Simulation summary

## H8LiNO8P2 (P2_1/c)
r2SCAN+rVV10 results
field gradient Vzz (Li): 0.096 ×10²¹ V/m²
field gradient's asymmetry (Li): 0.11
quadrupole coupling size (Li): 0.093 MHz
highest NQR line (Li): 0.046 MHz
field gradient Vzz (N): -0.62 ×10²¹ V/m²
field gradient's asymmetry (N): 0.06

## Ni2Sc3Zn (P4/mmm)
DFT-r2SCAN results
wavelength (dip in reflectance): 580 nm
reflectance (dip in reflectance): 33 %

## Pm6TeO12 (R-3)
r2SCAN shifted to the HSE06 gap results
refractive index at 589 nm (across c): 1.99
refractive index at 589 nm (along c): 1.98

## Pd6Sb2Sc (C2/m)
DFT-r2SCAN results
states at the Fermi level: 0.41 per eV per atom